First-principles data

| Crystal | System | Method | Effective coordination number of Al | Mean bond length of Al [Å] | Effective coordination number of Gd | Mean bond length of Gd [Å] | Effective coordination number of N | Mean bond length of N [Å] |
|---|---|---|---|---|---|---|---|---|
| Gd-doped wurtzite AlN with Gd on 8.33% of cation sites | zero external stress, random alloy modelled by one Al₄₄Gd₄N₄₈ SQS | r2SCAN+rVV10 | 4.0 | 1.900 | 4.1 | 2.219 | 3.8 | 1.907 |